Compound	Symmetry	Functional	Remark	Mixing enthalpy with respect to Cmcm NiB and Cmcm CoB [meV/atom]
B4CoNi3	Cm	mBEEF	doubtful: it includes the strain energy of another functional's geometry	-0.768
B4Co3Ni	Cm	RPA@r²SCAN	-	-0.624